First-principles data

Al,F-codoped polar orthorhombic HfO2 (Pca2₁) with Al on 12.5% of cation sites and F on 6.25% of anion sites, cell relaxed to zero stress, single Hf28Al4O60F4 SQS, all units switched together through Pbcm, oxygen penetrating the cation planes | r2SCAN+rVV10 (remark: a more distorted form of the stress-free polar phase is lower) | mean anion displacement relative to the cations: 0.885 angstrom | anion effective charge Z_eff averaged over its displacement: -1.90 e
Pca2₁ HfO2 with an uncompensated oxygen-vacancy concentration of 3.12% of the O sublattice, zero stress, Hf32O62 supercell, homogeneous polarization switching via the tetragonal phase | r2SCAN+rVV10 | mean anion displacement relative to the cations: 0.603 angstrom | anion effective charge Z_eff averaged over its displacement: -1.94 e
polar orthorhombic (Pca21) ZrO2 with Lu on 6.25% of the cation sites and Ta on 6.25% of the cation sites, stress-free, one quasi-random Zr28Lu2Ta2O64 cell, uniform polarization reversal with oxygen crossing the cation planes, through Pbcm | r2SCAN+rVV10 | mean anion displacement relative to the cations: 0.697 angstrom | anion effective charge Z_eff averaged over its displacement: -2.02 e
polar orthorhombic (Pca21) HfO2 with Y on 6.25% of the cation sites and Nb on 6.25% of the cation sites, stress-free, one quasi-random Hf28Y2Nb2O64 cell, uniform polarization reversal with oxygen crossing the cation planes, through Pbcm | r2SCAN+rVV10 | mean anion displacement relative to the cations: 0.692 angstrom | anion effective charge Z_eff averaged over its displacement: -2.03 e
polar orthorhombic (Pca21) HfO2 with Al on 6.25% of the cation sites and compensating vacancies on 1.56% of the O sites, (001) film at -1% biaxial strain, one quasi-random Hf30Al2O63 cell, uniform polarization reversal with oxygen crossing the cation planes, through Pbcm | r2SCAN+rVV10 | mean anion displacement relative to the cations: 0.730 angstrom | anion effective charge Z_eff averaged over its displacement: -2.00 e
silicon-doped wurtzite GaN (18.8% of the cation sites) with 6.25% compensating cation vacancies, stress-free, one Ga36Si9N48 SQS, homogeneous ferroelectric reversal along the path through the layered-hexagonal nonpolar reference | r2SCAN+rVV10 | mean anion displacement relative to the cations: 1.259 angstrom | anion effective charge Z_eff averaged over its displacement: -2.98 e
Yb-substituted polar orthorhombic Hf0.5Zr0.5O2 with Yb on 6.25% of cation sites and 1.56% of the O sites vacant to compensate it, stress-free, one SQS (Hf15Zr15Yb2O63), homogeneous switching, polar layers become spacers and spacers become polar | r2SCAN+rVV10 | mean anion displacement relative to the cations: 0.538 angstrom | anion effective charge Z_eff averaged over its displacement: -1.96 e
Gd-substituted polar orthorhombic ZrO2 with Gd on 6.25% of cation sites and 1.56% of the O sites vacant to compensate it, (001) layer under equibiaxial strain of +1%, one Zr30Gd2O63 special quasi-random cell, domain-wall-free switching through Pbcm with oxygen displaced across the cation layers | r2SCAN+rVV10 | mean anion displacement relative to the cations: 0.744 angstrom | anion effective charge Z_eff averaged over its displacement: -2.03 e